| compound | case | method | remark | F–Si nearest-neighbour bond length for charge +1 [Å] |
|---|---|---|---|---|
| zircon-type ZrSiO4 | F_i center | DFT-HSE06 | the guest may have taken a host atom's site | 1.62 |